Simulation summary

LiGaSiO₄ (space group Pna2₁, No. 33), (110) surface, Li-terminated, with O and LiO beneath, from the bulk band edges; HSE06; CBM depth below vacuum: 2.46 eV
Rb₂SnTe₅ (space group I4/mcm, No. 140), (110) surface, terminated by half a plane of Rb, with Te beneath, from the bulk band edges; r²SCAN+rVV10; CBM depth below vacuum: 2.21 eV
Sr₈Bi₄OF₂ (space group I4/mmm, No. 139), (101) surface, Sr-terminated, with Bi, Sr and F beneath, from the bulk band edges; HSE06; CBM depth below vacuum: 1.48 eV
BaMgMnF₇ (space group P2₁/c, No. 14), (010) surface, F-terminated, with F (out of 3 F), 2 F (out of 3 F) and Mg beneath, from the bulk band edges; r²SCAN+U; CBM depth below vacuum: 6.42 eV
Sr₃GeN₃ (space group R3̄, No. 148), (011̄2) surface, Sr-terminated, with N beneath, from the bulk band edges; r²SCAN; CBM depth below vacuum: 2.49 eV
C₄H₁₆I₄N₂O₂Pb (space group P2₁/c, No. 14), (100) surface, OH-terminated, with H, H and H beneath, from the bulk band edges; HSE06; CBM depth below vacuum: 3.30 eV
CaMn(CO3)2 (space group R-3), (10-14) surface, ending in O over O and CaMnC2O2, from the bulk band edges; r²SCAN+U; CBM depth below vacuum: 1.44 eV
Sr6Sc2Al4O15 (space group C2), (201) surface, ending in O (out of SrAlO) over SrO, SrAl (out of SrAlO) and O, from the bulk band edges; r²SCAN; CBM depth below vacuum: 1.53 eV
double perovskite Ca₂FeOsO₆ (space group P2₁/c, No. 14), (010) surface, terminated by half a plane of O, with half a plane of O, Ca, O, FeOs, O, Ca, 2 O, 2 O and Ca beneath, from the bulk band edges; r²SCAN+U; CBM depth below vacuum: 4.10 eV
LiScS₂ (space group R3̄m, No. 166), (0001) surface, terminated by half a plane of Li, with S beneath, from the bulk band edges; r²SCAN; CBM depth below vacuum: 2.55 eV
double perovskite Ca₂AlTaO₆, (010) surface, terminated by 2 O, with Ca beneath, from the bulk band edges; HSE06; CBM depth below vacuum: 2.04 eV
BaGa₂B₂O₇ (space group Cmcm, No. 63), (100) surface, terminated by half a plane of BaO, with B beneath, from the bulk band edges; HSE06; CBM depth below vacuum: 0.84 eV
CaMgSi₂O₆ (space group C2/c, No. 15), (110) surface, O-terminated, with Ca beneath, from the bulk band edges; HSE06; CBM depth below vacuum: 1.92 eV
BaAuSeF (space group Cmme, No. 67), (201) surface, Ba-terminated, with Se beneath, from the bulk band edges; r²SCAN; CBM depth below vacuum: 1.82 eV
beta-NiC₂O₄, (011) surface, O-terminated, with O and C beneath, from the bulk band edges; HSE06; CBM depth below vacuum: 4.01 eV
BaAl₂Se₄ (space group P4/nbm, No. 125), (110) surface, terminated by half a plane of Ba, with Se beneath, from the bulk band edges; HSE06; CBM depth below vacuum: 0.75 eV
SrAgSF (space group P4/nmm), (101) surface, ending in S over AgF, from the bulk band edges; r²SCAN; CBM depth below vacuum: 3.69 eV
Li₂FeBr₄ (space group Cmmm, No. 65), (201) surface, Br-terminated, with Li₂FeBr₂ beneath, from the bulk band edges; r²SCAN+U; CBM depth below vacuum: 3.20 eV
Sr₂V₂O₇ (space group C2/m, No. 12), (010) surface, Sr-terminated, with 2 O beneath, from the bulk band edges; r²SCAN; CBM depth below vacuum: 1.75 eV
Ba₃Si₆O₉N₄ (space group P3, No. 143), (101̄0) surface, Si-terminated, with N beneath, from the bulk band edges; r²SCAN; CBM depth below vacuum: 0.80 eV
MgBeSe2 (space group I-42d), (102) surface, ending in Se over Mg2Be2Se2, from the bulk band edges; HSE06; CBM depth below vacuum: 2.96 eV
trigonal LiNbO₃, (112̄0) surface, terminated by half a plane of O, with half a plane of O and O beneath, from the bulk band edges; r²SCAN; CBM depth below vacuum: 4.46 eV; vs experimental value: LiNbO3 (R3c): electron affinity 1.5 eV
Ba₂SnS₄ (space group Ama2, No. 40), (110) surface, S-terminated, with S and S beneath, from the bulk band edges; r²SCAN+rVV10; CBM depth below vacuum: 3.41 eV
cubic K₃Sb, (110) surface, K₃Sb-terminated, with K₃Sb beneath, from the bulk band edges; r²SCAN+rVV10; CBM depth below vacuum: 1.75 eV; vs experimental value: K3Sb (cubic, Fm-3m): electron affinity 0.9 eV (p-type)